the aqueous equilibrium [Ge(C6H4O2)(OH)2(H2O)] + C6H6O2 ⇌ [Ge(C6H4O2)2(H2O)2] + H2O, ligand, in any protonation state: catecholate / r²SCAN-D4/SMD//B3LYP-D4 with no outer waters (remark: not checked against measurements, and ωB97M-V/SMD's mean absolute error on binding constants is 8.1 log units) / common logarithm of the reaction equilibrium constant at 25 °C -0.6
an isolated pair of neutral He and Cd atoms, lowest electronic state found, relative to the separate atoms / scalar-relativistic CCSD(T) (remark: not checked against measurements) / V(r = 0.07 Å) 11192.7 eV / V(r = 0.1 Å) 6494.7 eV / V(r = 0.125 Å) 4480.1 eV / V(r = 0.15 Å) 3254.6 eV / V(r = 0.2 Å) 1927.0 eV / V(r = 0.25 Å) 1253.6 eV
amorphous In-Ga-Zn oxide (In:Ga:Zn = 4:2:3), Ga atom (bonded to 4 O; 2.46 Å from the defect) at an O vacancy (charge +2; the missing O was bonded to 1 In, 1 Ga and 1 Zn; nearest metals Zn at 2.0 Å, Ga at 2.5 Å, In at 2.5 Å, Zn at 3.2 Å and Ga at 3.6 Å) / r2SCAN meta-GGA (remark: such values missed their lab check; a learned potential made the glass) / ⁷¹Ga quadrupole coupling C_Q (eQV_zz/h) 19.0 MHz / η_Q 0.50
ZrSiO4 [I41/amd], Gd on Zr's site / HSE06 hybrid DFT (remark: a lower state may be missing; the host's gap may be too narrow; not checked against measurements; 4f levels left out) / (-/+) level relative to the valence band maximum 0.38 eV / (-/+) level's depth below the conduction band minimum 6.07 eV
AlMe3 adsorbed on GaAs(100)-(2×2), ending in As dimers with one H each, molecularly adsorbed at 0.78 per nm² / r²SCAN+rVV10 / net QTAIM charge of the adsorbate -0.04 e / E_vac(after adsorption) − E_vac(before adsorption) 0.36 eV
amorphous oxide with a metal composition of In:Ga:Zn = 1:1:4, O atom (neighbours Ga at 1.83 Å (which has 4 O), Zn at 1.92 Å (4 O), Zn at 1.98 Å (4 O)), defect-free quenched configuration #2 / LAK ΔSCF on r²SCAN geometries (remark: not checked against measurements; a learned potential made the glass) / O 1s core-level binding energy shift relative to the O average in the defect-free film -0.06 eV
acid dissociation NH3OH⁺ ⇌ NH2OH + H⁺ in water, ligand, in any protonation state: hydroxylamine / r²SCAN-D4/SMD//B3LYP-D4 with no outer waters and a literature proton hydration energy (remark: the same calculation in ωB97M-V/SMD missed its lab check; the method's mean absolute error on like measurements is 3.4 log units) / pK_a at 25 °C 2.0
EtSH adsorbed on bare GaN(10-10), coverage 1.01 per nm², intact / ωB97M-V//r²SCAN+rVV10 (remark: not checked against measurements; at best metastable, as a reacted form is lower in r2SCAN+rVV10) / adsorption energy (negative if bound) -1.28 eV
gas-phase reaction PF3 → PF2 + F / RPBE//PBE0-D3(BJ) / ΔH_r(T = 298 K) 515.3 kJ/mol
2H-AlN, Cd incorporated on the Al sublattice, ground-state configuration in each charge state / HSE06 hybrid DFT (remark: not checked against measurements) / defect level E(0/-1) − E_v, hydrostatic strain with ΔV/V₀ = -1.5% 1.010 eV / defect level E(0/-1) − E_v, hydrostatic strain with ΔV/V₀ = +1.5% 0.996 eV / (0/-1) charge transition level above the VBM at -2% biaxial strain in the (001) plane 1.075 eV / (0/-1) charge transition level above the VBM at +2% biaxial strain in the (001) plane 0.903 eV / thermodynamic transition level (0/-1) relative to the valence band maximum, uniaxial stress along [100] giving -1% strain, energetically preferred orientation 1.022 eV / thermodynamic transition level (0/-1) relative to the valence band maximum, uniaxial stress along [100] giving +1% strain, energetically preferred orientation 0.984 eV
CF3 adsorbed on α-cristobalite SiO2(101) with 4.9 × 10¹⁴ single silanols per cm², molecularly adsorbed at 0.61 per nm² / r²SCAN+rVV10 (remark: at best metastable, as a reacted form is lower in r2SCAN+rVV10) / surface preparation energy (distortion to the adsorption geometry) 0.01 eV / adsorbate distortion energy 0.00 eV / interaction energy of adsorbate and substrate frozen in their adsorbed geometries -0.29 eV / nonlocal correlation contribution to the adsorption energy (dispersion) -0.16 eV / adsorption ΔZPE 0.01 eV / largest harmonic wavenumber of the adsorbed species 1230 1/cm
gaseous osmium tetroxide (OsO4), Os atom (bonded to 4 O), isolated molecule / RPBE ΔSCF on r²SCAN+rVV10 geometries (remark: its lab check passed, but lacked some of these elements; its calibration, in a metal, may not carry over; functionals disagree widely; less sure for a transition metal in a compound) / Os 4f7/2 CEBE (vs. vacuum, calibrated to one measured line) 64.44 eV
gas-phase reaction Sc2(N(CH3)2)6 → 2 Sc(N(CH3)2)3 / PBE0-D3(BJ) (remark: not checked against measurements) / Δ_dissH(298 K) 248.7 kJ/mol / reaction entropy change, ΔS_r, at 298 K and 1 bar 194 J/(mol K)
gas-phase dissociative ionization e⁻ + Rh(EtCp)2 → Rh(EtCp)⁺ + EtCp + 2 e⁻ / B2GP-PLYP-D3(BJ)//ωB97X-D3(BJ) (remark: not checked against measurements) / thermodynamic threshold (T = 0 K) 10.39 eV
β-Ga2O3 [No. 12], C incorporated on the O sublattice complexed with Zn incorporated on the Ga sublattice, charge +3, at a 4-fold site of Ga and a 3-fold site of O, C1 symmetry, local vibrational mode: the 3rd highest of 3, mostly of atoms other than the defect's C / r2SCAN meta-GGA (remark: its lab check passed, but had no case like this) / harmonic wavenumber ν̃ 1067 1/cm
electron-attachment-induced dissociation of gaseous SiF4(thf) into F and a loose complex of fragments with overall formula SiF3(thf)⁻, thf: tetrahydrofuran / B2GP-PLYP-D3(BJ)//ωB97X-D3(BJ) (remark: not checked against measurements) / thermodynamic threshold (T = 0 K) 4.52 eV